DFT results

We ran HSEsol on the (010) surface of Ni5Al (Pmmn) (11.1 Å film) and found that its magnetization M is 0.51 μB per atom.